crystal; symmetry; system; theory; remark; top zone-centre optical mode [cm⁻¹]
Al3V2; C2/m, No. 12; +2% strain along the [001] axis, no transverse cell relaxation; HSE06; without LO-TO splitting; 366
NbNi; P2_1/m, No. 11; -; BEEF-vdW; without LO-TO splitting; 244